Calculated properties

| Compound | Space group | System | Functional | Remark | Result |
|---|---|---|---|---|---|
| In2MnFeO6 | P-6m2 | Sn substituting for In, 12.5% Sn | PBE | not the ground state | density of states within about 0.4 eV of the Fermi energy 0.217 states/eV per atom; spin polarization near the Fermi level -46.75 %; net spin magnetic moment per cell 34.02 μB; maximum atom-resolved spin moment 3.591 μB |
| trigonal NbSiC2 | P3m1, trigonal | P_{C} center (site 5 of 6), 1 out of 18 | PBEsol | - | density of states within about 0.4 eV of the Fermi energy 0.190 states/eV per atom |
| cubic ReO3 | - | V_{O}⁰ center, calculated in a cell of 32 atoms | PBEsol | doubtful | density of states within about 0.4 eV of the Fermi energy 0.321 states/eV per atom |
| hexagonal tantalum niobium nitride (TaNbN2) | P-6m2, hexagonal | S_{N} center, 1 out of 24 | PBE | - | density of states within about 0.4 eV of the Fermi energy 0.197 states/eV per atom |